Simulation summary

## ZrHfO4 in Pc, F–W defect pair (F_{O}–W_{Hf}), polar orthorhombic phase, Hf and Zr in alternate (001) planes, charge -1, spin 1, on the O site with 2 Hf and 1 Zr at a mean 2.11 Å, about C1 symmetry, nucleus: Zr with 7 O at 2.07 to 2.34 Å and 1 W at 2.81 Å, 2.81 Å from the atom with the most spin
DD-PBE0 on HSE06 geometries results
remark: not checked against measurements
quadrupole interaction constant eQV_zz/h for zirconium-91: 36.6 MHz

## m-ZrO2, Mo dopant on a Zr site, charge 0, spin 1, about C1 symmetry, nucleus: Zr with 7 O at 2.05 to 2.28 Å, 3.43 Å from the atom with the most spin
DD-PBE0 on HSE06 geometries results
remark: not checked against measurements
quadrupole interaction constant eQV_zz/h for zirconium-91: -21.3 MHz